Calculated properties

| Compound | Space group | System | Theory | Remark | Result | lab value |
|---|---|---|---|---|---|---|
| WLuO<sub>4</sub> | P2/c | ε<sub>biax</sub> = +1.6% in the (010) plane | r2SCAN+D3(BJ) | - | density of states within about 0.4 eV of the Fermi energy 0.426 states/eV per atom; energy difference ΔE with respect to the unstrained lattice 5.576 meV/atom; average in-plane stress (tensile positive) 4.667 GPa | - |
| Zn<sub>6</sub>HfMg<sub>2</sub> | P6/mmm | - | SevenNet-l3i5 (machine-learned potential) | - | shear modulus (VRH average) 19.82 GPa; modulus of elasticity (Hill average) 54.19 GPa; c<sub>11</sub> 109.3 GPa; c<sub>12</sub> 64.64 GPa; c<sub>13</sub> 46.18 GPa; c<sub>33</sub> 87.22 GPa | - |
| Ag<sub>2</sub>SrTe<sub>2</sub> | I4/mmm | - | HSE06 | - | calculated lowest direct band-gap energy E<sub>dir</sub> 1.280 eV | - |
| AlGaNP | Cc | - | r²SCAN | - | calculated lowest direct band-gap energy E<sub>dir</sub> 2.102 eV | - |
| Cu<sub>2</sub>Sr | P6/mmm | - | BEEF-vdW | - | atomic volume 23.2 Å³ per atom | - |
| PtRh<sub>2</sub>Co | I-4m2 | - | HSE06 | - | density of states within about 0.2 eV of the Fermi energy 0.603 states/eV per atom; spin polarization ratio near the Fermi energy 29.40 %; maximum local spin moment 2.494 μB | - |
| ZrHfCa<sub>2</sub>Ge<sub>2</sub>O<sub>10</sub> | P-1 | - | SevenNet-0 (machine-learned potential) | doubtful: the cells may differ in a second way, such as a distortion that only some of them made, so their differences needn't come from the stated change | ω<sub>max</sub>(Γ) of the simulation cell 817.7 cm⁻¹ | - |
| FeInF<sub>6</sub> | P-1 | [11-20] axis strained uniaxially by -1.5% | GGA-PBEsol | - | total magnetic moment per atom 0.00 Bohr magnetons per atom | - |
| Al<sub>6</sub>AuLa | P4/mmm | - | LDA | - | atomic volume 19.4 Å³ per atom | - |
| HfScYMgO<sub>6</sub> | R3 | -3.6% biaxial strain parallel to (0001), zero out-of-plane strain | MACE-MPA-0+D3(BJ) (machine-learned potential) | - | energy difference ΔE with respect to the unstrained lattice 42.14 meV/atom; average in-plane stress (tensile positive) -16.70 GPa | - |
| CdHg2ZnS4 | Cm | -1% uniaxial strain along [100] | PET-OMat-S (machine-learned potential) | - | lowest q = 0 optical phonon frequency ν<sub>opt</sub> (minus sign if imaginary) 23.43 cm⁻¹ | - |
| TiV4W | F-43m | -2% biaxial strain in the (001) plane | HSEsol | - | atomic volume 13.5 Å³ per atom | - |
| CdNiBa<sub>2</sub> | R3m | - | PET-OMat-S (machine-learned potential) | - | lowest q = 0 optical phonon frequency ν<sub>opt</sub> (minus sign if imaginary) 47.90 cm⁻¹ | - |
| Sr<sub>2</sub>N<sub>2</sub>H | C2/c | - | BEEF-vdW | - | ΔE<sub>f</sub> -0.55 eV/atom | - |
| Ni<sub>2</sub>PtCoAl<sub>8</sub> | C2/m | - | r2SCAN-L | doubtful: the cell and its end members may not have kept one structure | excess enthalpy over a mechanical mixture of Cmmm Al<sub>4</sub>PtNi and Cmmm Al<sub>4</sub>CoNi 29.41 meV/atom | - |
| Au<sub>8</sub>Pt<sub>2</sub>NbTa | C2/m | - | HISS | - | density of states within about 0.4 eV of the Fermi energy 0.447 states/eV per atom | - |
| LaCsTe<sub>2</sub> | R3m | under uniaxial strain of +2.4% in the [11-20] direction, other dimensions fixed | DSH | - | calculated bandgap energy 2.88 eV | - |
| Y2AuO2 | I4/mmm | - | GGA-PBEsol | - | atomic volume 17.3 Å³ per atom | - |
| K3NaSiCN4 | Cm | - | r²SCAN | doubtful: the cell and its end members may not have kept one structure | excess enthalpy over a mechanical mixture of C2/m K<sub>4</sub>SiCN<sub>4</sub> and C2/m Na<sub>4</sub>SiCN<sub>4</sub> 20.74 meV/atom | - |
| Sr2GaSi | Amm2 | - | HSEsol | - | calculated bandgap energy 0.00 eV | - |
| Zn<sub>4</sub>NiSc | P-6m2 | - | GGA-PBEsol | - | basal-plane resistivity scaling figure of merit (ρ<sub>0λ</sub>) 15.97 10⁻¹⁶ Ω m²; ρλ along the c-axis 10.52 10⁻¹⁶ Ω m²; Voigt-Reuss-Hill Poisson ratio ν<sub>VRH</sub> 0.280; longitudinal wave speed c<sub>L</sub> in a polycrystal 5.273 km s⁻¹; polycrystalline shear wave velocity 2.916 km s⁻¹; elastic-constant Debye temperature T<sub>D</sub> 396.1 K | - |
| CaNiZnAl2 | I4mm | - | HISS | - | density of states within about 0.2 eV of the Fermi energy 0.416 states/eV per atom | - |
| AgBSe<sub>2</sub> | I-42d | - | GGA-PBEsol | without LO-TO splitting | ω<sub>max</sub>(Γ) 579 cm⁻¹ | - |
| Sc<sub>2</sub>LaO<sub>4</sub>I | P4/mmm | - | GGA-PBEsol | - | ΔE<sub>f</sub> -3.11 eV/atom | - |
| AuCs<sub>5</sub>O<sub>2</sub>Se | P4/mmm | - | r²SCAN | - | static dielectric constant 11.1 | - |
| CdHgMgS<sub>3</sub> | Imm2 | - | r2SCAN+D3(BJ)-ATM | - | ΔE<sub>f</sub> -0.94 eV/atom | - |
| V<sub>2</sub>NbZrGe<sub>2</sub> | P4mm | - | HSE06 | without LO-TO splitting | ω<sub>max</sub>(Γ) 346 cm⁻¹ | - |
| MnTiBa<sub>2</sub>Se<sub>6</sub> | P-3m1 | +2.25% biaxial strain parallel to (0001), zero out-of-plane strain | r²SCAN | not the ground state; without LO-TO splitting | ω<sub>max</sub>(Γ) 296 cm⁻¹ | - |
| Al<sub>2</sub>GaBP<sub>4</sub> | R3m | - | HSE06 | - | calculated lowest direct band-gap energy E<sub>dir</sub> 1.878 eV | - |
| ScBrI2 | C2/m | at 6 GPa | rVV10 | - | atomic volume 29.6 Å³ per atom | - |
| ReBa<sub>2</sub>KO<sub>6</sub> | Fm-3m | - | vdW-DF-cx | - | ΔE<sub>f</sub> -2.52 eV/atom | - |
| Mg<sub>2</sub>GeO<sub>4</sub> | Imma | P = 8 GPa | r²SCAN | - | calculated lowest direct band-gap energy E<sub>dir</sub> 4.026 eV | Mg2GeO4 (spinel, Fd-3m): optical gap 5.1 eV (film, spectroscopic ellipsometry) |